Calculated properties

When MnAg2 (Immm) is calculated with r2SCAN meta-GGA, the minimum plasma energy ħω_p over all directions is 7.02 eV, the highest Drude plasma frequency along any direction is 7.23 eV, the plasma frequency along the a axis is 7.19 eV, the Drude plasma frequency for E ∥ b is 7.23 eV, the Drude plasma frequency for E ∥ c is 7.02 eV and the r.m.s. velocity on the Fermi surface is 9.58 10⁵ m/s. When Hf3InN (Cmcm) is calculated with r2SCAN meta-GGA, the minimum plasma energy ħω_p over all directions is 2.29 eV, the highest Drude plasma frequency along any direction is 5.27 eV, the plasma frequency along the a axis is 5.27 eV, the Drude plasma frequency for E ∥ b is 2.29 eV, the Drude plasma frequency for E ∥ c is 3.16 eV and the r.m.s. velocity on the Fermi surface is 4.83 10⁵ m/s. When LiTi2O4 spinel is calculated with r2SCAN meta-GGA, the minimum plasma energy ħω_p over all directions is 2.22 eV, the highest Drude plasma frequency along any direction is 2.22 eV, the plasma frequency along the a axis is 2.22 eV, the Drude plasma frequency for E ∥ b is 2.22 eV, the Drude plasma frequency for E ∥ c is 2.22 eV and the r.m.s. velocity on the Fermi surface is 2.66 10⁵ m/s. We ran r2SCAN meta-GGA on KBa3Ta4O12 (Im-3m) and found that its minimum plasma energy ħω_p over all directions is 4.31 eV, its highest Drude plasma frequency along any direction is 4.31 eV, its plasma frequency along the a axis is 4.31 eV, its Drude plasma frequency for E ∥ b is 4.31 eV, its Drude plasma frequency for E ∥ c is 4.31 eV and its r.m.s. velocity on the Fermi surface is 6.81 10⁵ m/s. We ran DFT (PBEsol) on Hf2ReB2 (P4/mbm) and found that its minimum plasma energy ħω_p over all directions is 3.02 eV, its highest Drude plasma frequency along any direction is 5.42 eV, its plasma frequency along the a axis is 3.02 eV, its Drude plasma frequency for E ∥ b is 3.02 eV, its Drude plasma frequency for E ∥ c is 5.42 eV and its r.m.s. velocity on the Fermi surface is 5.98 10⁵ m/s. When Hf4TiAl3C7 (P3m1) is calculated with r2SCAN meta-GGA, the minimum plasma energy ħω_p over all directions is 0.60 eV, the highest Drude plasma frequency along any direction is 3.52 eV, the plasma frequency along the a axis is 3.52 eV, the Drude plasma frequency for E ∥ b is 3.52 eV, the Drude plasma frequency for E ∥ c is 0.60 eV and the r.m.s. velocity on the Fermi surface is 7.52 10⁵ m/s. When Pd5InAs (P4/mmm) is calculated with r2SCAN meta-GGA, the minimum plasma energy ħω_p over all directions is 3.08 eV, the highest Drude plasma frequency along any direction is 3.65 eV, the r.m.s. velocity on the Fermi surface is 6.64 10⁵ m/s, the product of bulk resistivity and electron mean free path is 32.4 10⁻¹⁶ Ω m², the resistivity times electron mean free path along the axis where the product is smallest is 25.1 10⁻¹⁶ Ω m² and the (ρλ)_max (worst axis) is 38.0 10⁻¹⁶ Ω m². We ran r2SCAN meta-GGA on SrSc4O6 (Cmcm) and found that its minimum plasma energy ħω_p over all directions is 1.11 eV, its highest Drude plasma frequency along any direction is 3.32 eV, its plasma frequency along the a axis is 3.32 eV, its Drude plasma frequency for E ∥ b is 3.19 eV, its Drude plasma frequency for E ∥ c is 1.11 eV and its r.m.s. velocity on the Fermi surface is 3.27 10⁵ m/s. We ran r2SCAN+rVV10 on In4Bi3 (I-43d) and found that its minimum plasma energy ħω_p over all directions is 4.48 eV, its highest Drude plasma frequency along any direction is 4.48 eV, its plasma frequency along the a axis is 4.48 eV, its Drude plasma frequency for E ∥ b is 4.48 eV, its Drude plasma frequency for E ∥ c is 4.48 eV and its r.m.s. velocity on the Fermi surface is 6.60 10⁵ m/s. We ran r2SCAN meta-GGA on NbTeS4 (P21/c) and found that its minimum plasma energy ħω_p over all directions is 0.46 eV, its highest Drude plasma frequency along any direction is 5.08 eV, its plasma frequency along the a axis is 0.70 eV, its Drude plasma frequency for E ∥ b is 3.56 eV, its Drude plasma frequency for E ∥ c is 5.08 eV and its r.m.s. velocity on the Fermi surface is 8.76 10⁵ m/s. When Lu2Sc4SiS5 (C2/m) is calculated with r2SCAN meta-GGA, the minimum plasma energy ħω_p over all directions is 4.32 eV, the highest Drude plasma frequency along any direction is 4.85 eV, the plasma frequency along the a axis is 4.70 eV, the Drude plasma frequency for E ∥ b is 4.32 eV, the Drude plasma frequency for E ∥ c is 4.65 eV and the r.m.s. velocity on the Fermi surface is 6.20 10⁵ m/s. When MnCu3 (P4/mmm) is calculated with r2SCAN meta-GGA, the minimum plasma energy ħω_p over all directions is 3.18 eV, the highest Drude plasma frequency along any direction is 5.88 eV, the plasma frequency along the a axis is 5.88 eV, the Drude plasma frequency for E ∥ b is 5.88 eV, the Drude plasma frequency for E ∥ c is 3.18 eV and the r.m.s. velocity on the Fermi surface is 5.85 10⁵ m/s. When Ta7Nb11Te24 (Pm) is calculated with r2SCAN meta-GGA, the minimum plasma energy ħω_p over all directions is 0.36 eV, the maximum plasma frequency (r2SCAN) is 2.92 eV, the product of bulk resistivity and electron mean free path is 45.7 10⁻¹⁶ Ω m², the (ρλ)_max (worst axis) is 722.5 10⁻¹⁶ Ω m², the r.m.s. velocity on the Fermi surface is 2.50 10⁵ m/s and the plasma frequency along the a axis is 0.36 eV.